Calculated properties

Q: What does MACE-MPA-0 (machine-learned potential) give for a neutral Sn-on-Cu antisite (next to 10 Cu and 2 Sn) in Cu8Sn (space group I4/mmm) (27-atom cell, Cu-rich)?
A: The formation energy is 0.8 eV.

Q: What does PBEsol give for LiMgBN2 (space group I-4m2)?
A: The volume is 13 Å³ per atom.

Task: estimate the LDA+U result for a neutral Cs vacancy (6-fold site) in Cs2AgCuO4 (space group Amm2) (32-atom cell).
Answer: calculated widest gap near the Fermi level 1.072 eV and calculated gap between filled and empty levels 0.000 eV

Task: estimate the HSE12 result for a neutral Se_i center in Hf4 S4 Se6 Ti1 (space group P3m1) (45-atom host supercell).
Answer: calculated widest gap near the Fermi level 0.888 eV and calculated gap between filled and empty levels 0.888 eV

Q: What does r2SCAN give for Co substituting for Si (site 3 of 7) in Ge5Si7 (space group Pmm2) (1 in 28)?
A: The calculated gap between filled and empty levels is 0.000 eV.

Q: What does PBEsol give for an Ir_Co center (site 2 of 3) in Al5 Co3 Ni4 Ti2 (space group P4mm) (with 16.7% iridium)?
A: The density of states within about 0.4 eV of the Fermi level is 0.702 states/eV per atom.

Q: What does r2SCAN give for Cu1 Nb6 P2 (space group P-62m)?
A: The calculated band gap is 0.0 eV.

Q: What does r²SCAN+rVV10 give for the (11-20) surface of SrSbAsO6 (space group P312) (5.1 Å film)?
A: The surface energy is 1.1 J/m².

Task: estimate the optB86b-vdW result for a (110)-oriented surface of Ge1 Rh2 Si1 Sr1 (space group P4/nmm) (film thickness 4.2 Å).
Answer: calculated band gap 0.0 eV

Q: What does PET-MAD-S 1.6 (machine-learned potential) give for Ti4Nb4Rh (space group I4/mmm) (remark: doubtful: the cell is unstable against strain in DFT)?
A: The shear modulus (Hill average) is 36.24 GPa, the Young's modulus (Hill average) is 99.73 GPa, the elastic constant C11 is 189.1 GPa, the elastic constant C12 is 107.7 GPa, the elastic constant C13 is 103.2 GPa and the elastic constant C33 is 198.5 GPa.

Q: What does PBEsol give for a neutral Rh_Cu center in Cu2 Rh1 Sc1 (space group P4/mmm) (32-atom host supercell)?
A: The density of states within about 0.4 eV of the Fermi level is 0.186 states/eV per atom.

Q: What does PBEsol give for CsK4CuBi2 (space group R-3m)?
A: The highest zone-centre vibration of the computed cell is 219.7 cm⁻¹ and the energy of mixing from Cs5CuBi2 and K5CuBi2 in the R-3m structure is -5.969 meV/atom.

Task: estimate the MACE-MPA-0 (machine-learned potential) result for Ag4 Al3 Cu1 (space group P2/m).
Answer: bulk modulus 89 GPa

Q: What does LDA give for a (100)-oriented surface of Co1 Cu1 Ni1 (space group P4/nmm) (film thickness 6.2 Å)?
A: The work function is 4.4 eV.

Task: estimate the HSE06 result for a Pd_Au center (8-fold site) in Au3 Ca2 Sn1 Zn4 (space group C222) (sublattice concentration 1/9).
Answer: substitution energy -0.7 eV

Task: estimate the PBEsol result for a neutral As vacancy in CsNaPtAs2 (space group C2/c) (30-atom cell, from the pure elements) (remark: doubtful).
Answer: formation energy 1.7 eV